{"compound": "Ba1 Ge2 Li2", "space_group": "I4/mmm", "method": "linear response in PBEsol", "electron-phonon coupling λ": 0.61}
{"compound": "Ba2 Br6 Cd1", "space_group": "P-62m", "method": "r²SCAN+rVV10", "net moment [μB/atom]": 0.00}
{"compound": "Ag1 As5 Bi1 P8 Sb1", "space_group": "Pnma", "method": "LDA", "theoretical band gap [eV]": 0.96}
{"compound": "Al1 Ge1 Na1", "space_group": "P4/nmm", "method": "PBEsol", "density [g/cm³]": 3.23, "states at Fermi level [per eV per atom]": 0.17}
{"compound": "Au1 H2 Ra1", "space_group": "P4/mbm", "method": "anisotropic Eliashberg theory in PBEsol", "superconducting temperature by anisotropic Eliashberg theory [K]": 3.3}
{"compound": "Ca1 Ir1 Sb1", "space_group": "F-43m", "system": "wavelength: 633, thickness: 10", "method": "PBEsol", "mean absorption of a small sphere in water from 400 to 700 nm [μm² per μm³]": 23.1, "mean absorption of a small sphere in water from 700 to 1350 nm [μm² per μm³]": 11.9, "mean ε2 of the transitions between bands from 800 to 2500 nm": 21.0}
{"compound": "Ag1 Cu5 S4", "space_group": "Cm", "method": "r²SCAN", "volume [Å³/atom]": 16.2}
{"compound": "Cs1 F6 In1 Mg2", "space_group": "Fm-3m", "method": "HSE06", "theoretical band gap [eV]": 5.04}
{"compound": "B1 Na1 O6 Si2", "space_group": "P43", "method": "r²SCAN", "net moment [μB/atom]": 0.00}
{"compound": "Au5 Rb1", "space_group": "P6/mmm", "method": "r²SCAN", "width of the hyperbolic range of photon energy [eV]": 0.31, "chroma C*": 7, "lightness L*": 78, "redness a*": -5, "yellowness b*": 5, "least plasma energy over polarisations [eV]": 4.61}
{"compound": "Cl3 K1", "space_group": "P4/mmm", "method": "r²SCAN+rVV10", "density [g/cm³]": 1.96, "cohesive energy [eV/atom]": 2.42}
{"compound": "P8 Th7", "space_group": "Fm-3m", "method": "r²SCAN", "density [g/cm³]": 7.68, "energy above competing phases [meV/atom]": 108, "cohesive energy [eV/atom]": 6.16, "states at Fermi level [per eV per atom]": 0.35}
{"compound": "Ir2 Rh3 Sc1", "space_group": "P-3m1", "method": "r²SCAN", "volume [Å³/atom]": 14.5}
{"compound": "Cl1 Co1 Te1", "space_group": "C2/m", "method": "r²SCAN+rVV10", "lowest optical vibration at Γ [cm⁻¹]": 101, "highest vibration at Γ, with the longitudinal shift [cm⁻¹]": 287}
{"compound": "Co1 H6 K2 Tl1", "space_group": "Fm-3m", "method": "PBE", "volume [Å³/atom]": 13.5}
{"compound": "Ru1 Si1 Y1", "space_group": "Pnma", "method": "r²SCAN", "spin polarisation of the current, negative for the minority spin [%]": 0.0, "lowest plasma frequency of any direction [eV]": 2.02, "highest plasma frequency of any direction [eV]": 3.81, "resistivity times mean free path [10⁻¹⁶ Ω m²]": 16.9, "resistivity times mean free path, along the best axis [10⁻¹⁶ Ω m²]": 11.4, "resistivity times mean free path, along the worst axis [10⁻¹⁶ Ω m²]": 30.6}
{"compound": "Br1 H4 N2 Na3", "space_group": "P-1", "method": "HSE06+D3", "volume [Å³/atom]": 12.9}
{"compound": "Cs2MgBr4", "space_group": "Pnma", "method": "r²SCAN", "theoretical band gap [eV]": 4.95}
{"compound": "Cl6 Cs2 W1", "space_group": "I4/mmm", "method": "r²SCAN+rVV10", "largest atomic moment [μB]": 1.17, "magnetisation [T]": 0.00}
{"compound": "Ac1 Pt2 Sb2 Sr1", "space_group": "P-3m1", "method": "r²SCAN", "energy of formation [eV/atom]": -1.22}
{"compound": "ordered Cs0.5Rb0.5OCN", "space_group": "Pma2", "method": "r²SCAN", "energy of formation [eV/atom]": -1.08}
{"compound": "F6 Pb2 Sn1", "space_group": "Pcc2", "method": "r²SCAN+rVV10", "density [g/cm³]": 7.24, "energy above competing phases [meV/atom]": -1, "cohesive energy [eV/atom]": 4.22}
{"compound": "Cs2 O7 S2", "space_group": "C2", "method": "HSE06", "theoretical least direct gap [eV]": 6.80}
{"compound": "Li2CaC", "space_group": "Fm-3m", "method": "HSE06", "theoretical band gap [eV]": 1.22}
{"compound": "Li4SrSb2", "space_group": "R-3m", "method": "r²SCAN+rVV10", "density [g/cm³]": 3.70, "energy above competing phases [meV/atom]": -5, "cohesive energy [eV/atom]": 2.91}
{"compound": "La1 Mg1 Sn1", "space_group": "I4/mmm", "method": "phonons alone in PBEsol, at 300 K", "mean free path of electrons at 300 K [nm]": 5.3}
{"compound": "ordered Ga0.5Al0.5Cl2", "space_group": "I41/a", "system": "compare: mixture", "method": "PBEsol against the same mixture", "energy in PBEsol above the mixture of its competing phases [meV per atom]": 48}
{"compound": "B6 Ba1 Co6 Ni6", "space_group": "R-3m", "method": "r²SCAN", "bulk modulus [GPa]": 192}
{"compound": "Al1 C3 Cu1 Ti5", "space_group": "R3m", "method": "r²SCAN", "net moment [μB/atom]": 0.07}
{"compound": "Cr1 Cu1 Se2", "space_group": "R3m", "method": "r²SCAN", "energy of formation [eV/atom]": -0.58}
{"compound": "KBa2ClF4", "space_group": "P4/mmm", "method": "r²SCAN", "energy of formation [eV/atom]": -3.53}
{"compound": "Ba3 Ge1 Hf3 S10", "space_group": "P-1", "method": "r²SCAN+rVV10", "remark": "without LO-TO splitting", "top optical phonon [cm-1]": 446}